{"formula": "Ta2Nb2CN", "sg": "P3m1, No. 156", "xc": "HISS", "calculated band gap [eV]": 0.00}
{"formula": "HfNb2MoC4(010) surface", "sg": "C2/m, No. 12", "case": "6.3 Å slab", "xc": "r2SCAN+SOC", "calculated band gap [eV]": 0.00}
{"formula": "MgTiAuAg", "sg": "F-43m", "case": "(110) surface, 11.4 Å film", "xc": "DFT-PBEsol", "calculated band gap [eV]": 0.00}
{"formula": "Sr3ZnNb2O9", "sg": "P-3m1, No. 164", "xc": "DFT-HSE06", "calculated band gap [eV]": 4.43}
{"formula": "In2SeS", "sg": "P63mc", "case": "sheet, 2 layers", "xc": "HISS", "calculated band gap [eV]": 2.42}
{"formula": "Ag3Cu2", "sg": "I4/mmm, No. 139", "xc": "HSE12s", "calculated band gap [eV]": 0.00}
{"formula": "Li3SbO4(110) surface", "sg": "P2/c, No. 13", "case": "7.6 Å slab", "xc": "PBEsol+D3(BJ)", "calculated band gap [eV]": 1.77}
{"formula": "Ti3Ta3Ge4", "sg": "Amm2", "xc": "OFR2", "calculated band gap [eV]": 0.00}
{"formula": "Pt4AgCu5", "sg": "P4/mmm", "case": "(101) surface, 5.4 Å film", "xc": "DFT-r2SCAN", "calculated band gap [eV]": 0.00}
{"formula": "MgAg3", "case": "(0001)-oriented film, thickness of about 7 Å, with substitution of the outermost Ag by Cd", "xc": "HISS", "calculated band gap [eV]": 0.00}
{"formula": "Sr2CdSb2(100) surface", "sg": "Cmc2_1, No. 36", "case": "4.7 Å slab", "xc": "DFT-HSE06", "calculated band gap [eV]": 1.00}
{"formula": "CaPd2NiGa4(10-10) surface", "sg": "R-3m, No. 166", "case": "4.8 Å slab", "xc": "DFT-HSE06", "calculated band gap [eV]": 0.00}
{"formula": "CaIn2Ge2(11-20) surface", "sg": "P-3m1, No. 164", "case": "8.9 Å slab", "xc": "TM", "calculated band gap [eV]": 0.00}
{"formula": "InAlPSb(11-20) surface", "sg": "P3m1, No. 156", "case": "4.2 Å slab", "xc": "HISS", "calculated band gap [eV]": 2.45}
{"formula": "Gd2Pd2In", "sg": "P4/mbm", "xc": "DFT-HSE06", "calculated band gap [eV]": 0.00}
{"formula": "GeSi3(100) surface", "sg": "P-4m2, No. 115", "case": "H-terminated 5.8 Å slab", "xc": "HSEsol", "calculated band gap [eV]": 2.10}
{"formula": "BaMgS2", "sg": "Pnma", "case": "(100) surface, 7.1 Å film", "xc": "DFT-HSE06", "calculated band gap [eV]": 2.59}
{"formula": "Nb4AgSnC2(11-20) surface", "sg": "P-6m2, No. 187", "case": "6.3 Å slab", "xc": "HISS", "calculated band gap [eV]": 0.00}
{"formula": "Co4GaSe8(001) surface", "sg": "F-43m, No. 216", "case": "15.0 Å slab", "xc": "DFT-HSE06", "calculated band gap [eV]": 0.00}
{"formula": "Ca2W2N5(001) surface", "sg": "C2/m, No. 12", "case": "5.7 Å slab", "xc": "DFT-HSE06", "calculated band gap [eV]": 0.00}
{"formula": "WMoGe2Si2(110) surface", "sg": "P4/mmm, No. 123", "case": "4.6 Å slab", "xc": "HSE12s+SOC", "calculated band gap [eV]": 0.00}
{"formula": "ZrNbMn2(110) surface", "sg": "Fm-3m, No. 225", "case": "6.5 Å slab", "xc": "DFT-HSE06", "calculated band gap [eV]": 0.00}
{"formula": "SrCaAu2Zn2(11-20) surface", "sg": "P-3m1, No. 164", "case": "11.3 Å slab", "xc": "DFT-HSE06", "calculated band gap [eV]": 0.00}
{"formula": "Sc3Sn3Si2", "sg": "P-62m, No. 189", "xc": "DFT-PBEsol", "calculated band gap [eV]": 0.00}